Calculated properties

WS2 (space group P63/mmc), +1.2% biaxial strain in the (0001) plane / optB86b-vdW / strain energy 4.462 meV atom⁻¹ / mean in-plane stress σ_∥ (positive = tensile) 3.387 GPa
tetragonal intermetallic LiLaAg2 (space group P4/mmm), +0.8% uniaxial strain parallel to [110] / PET-OMAD-S (machine-learned potential) / strain energy 0.077 meV atom⁻¹ / axial stress under uniaxial loading (tensile positive) 0.136 GPa
Mn3Ge (space group Pm-3n), +2% uniaxial strain along [001] / SevenNet-l3i5 (machine-learned potential) / strain energy 1.285 meV atom⁻¹ / axial stress under uniaxial loading (tensile positive) 1.729 GPa
trigonal PSe (space group P-3m1), +1.5% uniaxial strain parallel to [11-20] / LDA / strain energy 1.532 meV atom⁻¹ / axial stress under uniaxial loading (tensile positive) 1.732 GPa
pseudocubic CdIn2Se4, shear strain of +2.25% between the [110] and [001] directions / PET-OMAD-S+D3(BJ) (machine-learned potential) / strain energy 1.010 meV atom⁻¹ / τ 0.528 GPa
trigonal ordered CdS0.5Se0.5 (space group P3m1), +0.5% uniaxial strain parallel to [0001] / Stillinger-Weber (force field) / strain energy 0.202 meV atom⁻¹ / axial stress under uniaxial loading (tensile positive) 0.493 GPa
orthorhombic intermetallic MnFe2 (space group Fmmm), -1.6% (010) biaxial strain / MEAM (force field) / strain energy 5.892 meV atom⁻¹ / mean in-plane stress σ_∥ (positive = tensile) -5.115 GPa
cubic ordered Sn0.125Si0.875 (space group P-43m), (001)-plane biaxial strain: +1%, cell clamped out of plane / GFN1-xTB (tight binding) / strain energy 2.608 meV atom⁻¹ / mean in-plane stress σ_∥ (positive = tensile) 1.769 GPa
tetragonal ordered MgSn0.5Si0.5As2 (space group I-4), -2% (110) biaxial strain / PET-OMAD-S (machine-learned potential) / strain energy 5.563 meV atom⁻¹ / mean in-plane stress σ_∥ (positive = tensile) -1.762 GPa
orthorhombic ordered In0.75Ga0.25 (space group Cmmm), -4.5% (100) biaxial strain / PET-OMat-S (machine-learned potential) / strain energy 10.03 meV atom⁻¹ / mean in-plane stress σ_∥ (positive = tensile) -0.904 GPa
orthorhombic ordered In0.5Ga0.5Te (space group I222), +2% (100) biaxial strain / PBE / strain energy 2.492 meV atom⁻¹ / mean in-plane stress σ_∥ (positive = tensile) 0.735 GPa
orthorhombic zinc indium aluminum oxide (ZnInAlO4) (space group Imma), -1.5% uniaxial strain parallel to [010] / PBEsol / strain energy 1.564 meV atom⁻¹ / axial stress under uniaxial loading (tensile positive) -3.043 GPa
rock-salt TaC (space group Fm-3m), uniaxially strained by +1.5% along [111], zero transverse strain / LDA (remark: doubtful: it includes the strain energy of another functional's geometry) / strain energy 11.78 meV atom⁻¹
zinc-blende Si0.5Ge0.5, (110)-plane biaxial strain: +2.4%, cell clamped out of plane / PBE / strain energy 14.24 meV atom⁻¹ / mean in-plane stress σ_∥ (positive = tensile) 4.082 GPa
β-CuCl, -1.5% (0001) biaxial strain / LDA / strain energy 1.648 meV atom⁻¹ / mean in-plane stress σ_∥ (positive = tensile) -0.957 GPa
trigonal Pb2MgS2Se (space group P-3m1), +3% (0001) biaxial strain / PBEsol / strain energy 10.99 meV atom⁻¹ / mean in-plane stress σ_∥ (positive = tensile) 2.483 GPa
delta-MoN (space group P63mc), -0.8% (0001) biaxial strain / PET-OMat-S (machine-learned potential) / strain energy 2.016 meV atom⁻¹ / mean in-plane stress σ_∥ (positive = tensile) -4.007 GPa
monoclinic intermetallic Ti2W2Cu (space group Cm), -1% uniaxial strain parallel to [010] / MACE-MPA-0 (machine-learned potential) / strain energy 0.598 meV atom⁻¹ / axial stress under uniaxial loading (tensile positive) -1.239 GPa
monoclinic indium aluminum oxide (InAlO3) (space group Cm), (010)-plane biaxial strain: +1.6%, cell clamped out of plane / PBEsol / strain energy 5.746 meV atom⁻¹ / mean in-plane stress σ_∥ (positive = tensile) 5.439 GPa
triclinic Cd3Br4Cl2 (space group P-1), -1.2% (100) biaxial strain / rev-vdW-DF2 / strain energy 1.878 meV atom⁻¹ / mean in-plane stress σ_∥ (positive = tensile) -0.742 GPa
cubic ordered InP0.25As0.75 (space group P-43m), +0.8% uniaxial strain parallel to [111] / GFN1-xTB (tight binding) / strain energy 0.297 meV atom⁻¹ / axial stress under uniaxial loading (tensile positive) 0.459 GPa
tetragonal Li2ClF (space group P4/mmm), +1.5% uniaxial strain parallel to [100] / PET-OMAD-S (machine-learned potential) / strain energy 0.649 meV atom⁻¹ / axial stress under uniaxial loading (tensile positive) 1.100 GPa
bct Sn (space group I4/mmm), -1.2% (110) biaxial strain / LAK (remark: doubtful) / strain energy 0.477 meV atom⁻¹
hexagonal ordered PtSb0.5As0.5 (space group P-6m2), (0001)-plane biaxial strain: +2%, cell clamped out of plane / SevenNet-0 (machine-learned potential) / strain energy 12.85 meV atom⁻¹ / mean in-plane stress σ_∥ (positive = tensile) 4.852 GPa
alpha-quartz SiO2 (space group P3221), +0.75% biaxial strain in the (11-20) plane / PBEsol / strain energy 0.287 meV atom⁻¹ / mean in-plane stress σ_∥ (positive = tensile) 0.720 GPa
trigonal ordered In0.5Ga0.5S0.25Se0.75 (space group P3m1), -0.5% (0001) biaxial strain / PET-OMat-S+D3(BJ) (machine-learned potential) / strain energy 0.383 meV atom⁻¹ / mean in-plane stress σ_∥ (positive = tensile) -0.482 GPa
rhombohedral Al2NP (space group R3m), -0.75% uniaxial strain parallel to [0001] / PBE / strain energy 0.688 meV atom⁻¹ / axial stress under uniaxial loading (tensile positive) -1.866 GPa
α-LiAlO2 (space group R-3m), (0001)-plane biaxial strain: +1%, cell clamped out of plane / PET-OMat-S (machine-learned potential) / strain energy 2.453 meV atom⁻¹ / mean in-plane stress σ_∥ (positive = tensile) 4.657 GPa
tetragonal barium selenide (BaSe3) (space group P-421m), +1.5% (001) biaxial strain / PET-OMAD-S (machine-learned potential) / strain energy 2.744 meV atom⁻¹ / mean in-plane stress σ_∥ (positive = tensile) 1.059 GPa
beta-Si3N4, +1.6% uniaxial strain parallel to [0001] / MACE-MPA-0 (machine-learned potential) / strain energy 3.688 meV atom⁻¹ / axial stress under uniaxial loading (tensile positive) 6.897 GPa
trigonal magnesium zinc oxide (MgZn5O6) (space group P3m1), +3% (10-10) biaxial strain / rigid-ion Morse (force field) / strain energy 10.11 meV atom⁻¹ / mean in-plane stress σ_∥ (positive = tensile) 4.710 GPa
hexagonal ordered Ge1.5Si1.5N4 (space group P-6), -2% (0001) biaxial strain / PET-OMat-S (machine-learned potential) / strain energy 13.08 meV atom⁻¹ / mean in-plane stress σ_∥ (positive = tensile) -9.142 GPa